Simulation summary

the TiN/o-Hf₀.₅Zr₀.₅O₂/TiN stack in short circuit ((001)-oriented Pca2_1 film, N-terminated (111) electrodes) (8 cation planes thick, ordered alloy, rock-salt TiN strained to fit the film, abrupt single-domain model, polarization counted from cubic fluorite, with 1 O added for each outermost cation at its top interface, polarized away from the top interface) was studied in r²SCAN+rVV10 (remark: not checked against measurements; an electrode reconstructed; sensitive to spin), where its electric displacement field in the film's middle equals 60.8 μC/cm².